Calculated properties

Formula; Case; Theory; Remark; Adsorbate binding energy (negative = attractive) [eV]; ΔΔE_ads vs. clean surface (positive = weaker binding) [eV]
Al(N(CH3)2)3 adsorbed on Al/Ni-terminated NiAl(110) precovered with 2.4 acac per nm²; 1.64 nm² cell, acac: acetylacetonate; rev-vdW-DF2; this method missed its lab check on clean surfaces; -0.57; 2.00